With r2SCAN, we obtain for MgZn$_2$O$_3$ (magnesium zinc oxide) in I-4m2, No. 119 (-1.5% (110) biaxial strain) a lattice constant a of 3.248 angstrom, a c-axis lattice parameter of 13.36 angstrom, a mass density of 4.790 g/cm3, an avg. NN distance r$_{NN}$ of 1.965 angstrom, a shortest bond length from Mg to its first coordination sphere of 1.957 angstrom and a longest Mg–X distance (X = first-shell neighbor) of 1.957 angstrom. Calculations on Zr4B2SbS in P-6m2 with PBEsol (remark: without LO-TO splitting) yield an ω$_{max}$(Γ) of 550 cm-1. Calculations on MnCo in P-6m2 with PBEsol+DMFT yield a largest screened d-shell local moment in the paramagnetic phase of 0.551 Bohr magnetons, a highest instantaneous on-site magnetic moment of the d electrons of 2.142 Bohr magnetons and a mass enhancement m*/m of 1.601. With PET-MAD-S 1.6 (machine-learned potential), we obtain for Ag$_2$SnSTe$_2$ in P3m1, No. 156 a mean atomic volume of 25 A^3/atom. With vdW-DF-cx, we obtain for MnFe$_2$Ge$_3$ (manganese iron germanide) in Cmmm, No. 65 a total magnetic moment per atom of 0.8 Bohr magnetons per atom. With SCAN, we obtain for Ca$_2$MgTe$_3$ (calcium magnesium telluride) in P-3m1, No. 164 a calculated E$_g$ of 2.1 eV. Calculations on CaGaAlS$_4$ (calcium gallium aluminum sulfide) in Cmcm, No. 63 with LDA yield a mean atomic volume of 22 A^3/atom. Calculations on TiMoRu6 in P4/mmm with PET-OMat-S (machine-learned potential) yield a mean atomic volume of 14 A^3/atom. With HSE06, we obtain for Ni$_2$B (nickel boride) in I4/mcm, No. 140 (-1% (001) biaxial strain) (remark: without LO-TO splitting) an ω$_{max}$(Γ) of 475 cm-1. With PBEsol+DMFT, we obtain for TiIrAl$_5$ intermetallic in P4/mmm, No. 123 a largest screened d-shell local moment in the paramagnetic phase of 0.165 Bohr magnetons, a highest instantaneous on-site magnetic moment of the d electrons of 1.661 Bohr magnetons and a mass enhancement m*/m of 1.118. With vdW-DF3-opt1, we obtain for HfAgGa$_2$ intermetallic in P4/mmm, No. 123 a mean atomic volume of 17 A^3/atom. With PBEsol, we obtain for Ga$_5$P$_3$As$_2$ in Cm, No. 8 (at a pressure of 3 GPa) a longest P–X distance (X = first-shell neighbor) of 2.342 angstrom and a volume change of -3.463 %. With r2SCAN, we obtain for Cu$_5$AgO$_2$ (copper silver oxide) in Cm, No. 8 a mean atomic volume of 12 A^3/atom. With r2SCAN, we obtain for Ti4CuAgAl6 in C2/m a mean atomic volume of 16 A^3/atom. Calculations on Rh2O3(II)-type In$_2$O$_3$ (+3% (001) biaxial strain) with r2SCAN yield a longest O–X distance (X = first-shell neighbor) of 2.365 angstrom and an out-of-plane strain ε$_⊥$ for the (001) orientation of -2.563 %. Calculations on La2CoSn in R3m (-1.6% biaxial strain in the (11-20) plane) with LDA yield an average DOS within approximately ±0.2 eV of the Fermi level of 0.894 states/eV per atom, a Fermi velocity averaged over the Fermi surface of 2.532 10⁵ m/s, a strain energy of 2.376 meV per atom and an average in-plane stress (tensile positive) of -1.053 GPa.